Simulation summary

Calculations on Ca2AgAuP2 (space group P-6m2) with PET-OMat-S (machine-learned potential) yield an elastic constant C44 of 27.68 GPa.